{"formula": "TiN", "sg": "Fm-3m", "case": "cleavage through a sheet of Mn on Ti sites in the (100) plane, 2.79 Mn per nm² or 1 per 4 primitive cells of the plane, neutral cell, cut between atomic planes 2.12 Å apart, with Ti and N outermost on both sides", "xc": "DFT-r2SCAN", "remark": "not checked against measurements", "change in rigid work of separation per Mn atom relative to the pure crystal [eV]": -0.61, "theoretical cohesive strength for rigid-block separation [GPa]": 29.2, "relative change in maximum cleavage stress compared with the pristine crystal [%]": -8.9}